DFT results

NpSbSe [P4/nmm] by MVS → net magnetization 0.64 μ_B/atom
C$_8$CrSi$_4$Zr$_3$ [P1] by TM → net magnetization 0.07 μ_B/atom
MnFe8Co3Pd4 [P4mm] by TM → net magnetization 1.82 μ_B/atom
Cu8Ti3 [C2/m] by DFT-LDA → net magnetization 0.00 μ_B/atom
Co$_5$Pd$_2$W [Fmmm] by r2SCAN meta-GGA → net magnetization 0.88 μ_B/atom
BaO$_6$RuSrTi [F-43m], uniaxial [111] strain of +1.5% by r2SCAN meta-GGA → net magnetization 0.20 μ_B/atom
AlErB₂O₆ [R3̄] by MGGAC → net magnetization 0.30 μ_B/atom
CoFe$_6$ [R-3m] by rVV10 → net magnetization 2.25 μ_B/atom
Bi$_5$O$_{12}$V$_2$ [C2/m], FM spin arrangement by HSE12s → net magnetization 0.05 μ_B/atom
UCuGe [P-6m2] by r2SCAN meta-GGA → net magnetization 0.99 μ_B/atom
MnNiPt$_6$Re [Fmm2] by DFT (PBEsol) (remark: doubtful) → net magnetization 0.27 μ_B/atom
AsBa$_4$NiO$_8$ [Cmmm] by r2SCAN meta-GGA → net magnetization 0.07 μ_B/atom
Hf3MnPd12 [P4/mmm], +1.5% shear strain between [001] and [110] by HISS → net magnetization 0.30 μ_B/atom
Fe5CoNi2 [I4/mmm], +2% biaxial strain in the (001) plane by DFT (PBEsol) → net magnetization 1.93 μ_B/atom
MnO$_4$ [P2/m], AFM, alternating (100) planes by rev-vdW-DF2+SOC → net magnetization 0.00 μ_B/atom
CrNbZn4 [F-43m] by DFT (PBEsol) → net magnetization 0.16 μ_B/atom